Computed values

When BO₄V (space group I-4, no. 82) (temperature: 1200) is calculated with PET-MAD corrected by r²SCAN, by heating in classical dynamics, the lowest temperature at which the thermally averaged structure changes symmetry on heating in MD with a DFT-corrected force field is 188 K.

When LaReO4(SO4) (space group I-4m2) (temperature: 1200) is calculated with PET-MAD corrected by r²SCAN, by heating in classical dynamics, the lowest temperature at which the thermally averaged structure changes symmetry on heating in MD with a DFT-corrected force field is 338 K.

When MgO₁₂Pb₄Ti₂W (space group I4/mmm, no. 139) is calculated with PET-MAD corrected by r²SCAN, by heating in classical dynamics, the lowest temperature at which the thermally averaged structure changes symmetry on heating in MD with a DFT-corrected force field is 188 K.